First-principles data

Ir(111) with one Ir atom 4.4 Å below the surface replaced by Ru was studied in BEEF-vdW on rescaled rev-vdW-DF2 geometries (remark: the same calculation in rev-vdW-DF2 missed its lab check on pure metals), where its substitution energy of Ru for Ir relative to bulk Ru and bulk Ir equals -0.16 eV.
Within HSE06-D3(BJ)//r2SCAN+rVV10, the reaction SiH4(g) → SiH3* + H* (dissociative adsorption; SiH3 goes to the C atom and H to the Si atom) at an atom of a step's edge and a top atom bonded to it (bare C and bare Si) on otherwise hydrogen-covered (0001) face of 4H-SiC with bilayer steps (2.62 nm² cell) (remark: not checked against measurements) is found to have an adsorption energy prior to reaction, negative for binding of -0.57 eV and an E(product) − E(separated reactants) of -2.89 eV.